Simulation summary

| crystal | symmetry | method | remark | result | experiment |
|---|---|---|---|---|---|
| InGaF6 | R-3 | DFT-PBEsol | - | ΔH_f -2.6 eV per atom | - |
| BaCdO2 | P3121 | DFT (r2SCAN) | - | electron band mass 0.42 m0 | - |
| orthorhombic VZr₂CN₂ | Imm2 | PBEsol+DMFT | - | largest screened d-shell local moment in the paramagnetic phase 0.824 Bohr magnetons; maximum equal-time d-shell moment 1.926 Bohr magnetons; quasiparticle mass enhancement factor m*/m_b 1.879 | - |
| rhombohedral HgGa₂Se₂ | R-3m | PET-OMAD-S (machine-learned potential) | doubtful: it relaxed to a cell whose proportions differ from the given one's by over 8% | ΔH_f -0.4 eV per atom | - |
| Sn3N4 | R-3m | DFT (r2SCAN) | - | theoretical density 7.436 g/cm³; average nearest-neighbor distance 2.122 Å; a 3.306 Å; lattice constant c 29.17 Å; avg. 1NN shell distance (Sn site) 2.205 Å | Sn3N4 (γ, spinel, Fd-3m): density 7.42 g/cm³ |
| MgCd3ZnTe5 | R3m | PET-OMat-S (machine-learned potential) | - | arithmetic mean of the Voigt and Reuss shear moduli 13.38 GPa; Young's modulus E in the Hill approximation 35.64 GPa; single-crystal elastic constant C11 55.61 GPa; single-crystal elastic constant C12 25.80 GPa; single-crystal elastic constant C13 22.65 GPa; single-crystal elastic constant C33 63.74 GPa | - |
| tetragonal NiAu₃ | P4/mmm | MACE-MPA-0 (machine-learned potential) | without LO-TO splitting | ω_max(Γ) 181 cm^-1 | - |
| tetragonal CsRbSr₂Bi₂ | P4mm | DFT-PBEsol | - | single-crystal elastic constant C13 11.09 GPa; single-crystal elastic constant C33 24.86 GPa; single-crystal elastic constant C44 4.51 GPa; polycrystalline Poisson's ratio ν (Hill average) 0.296; longitudinal sound speed in the polycrystalline material 2.266 km/s; aggregate shear-wave velocity V_S 1.220 km/s | - |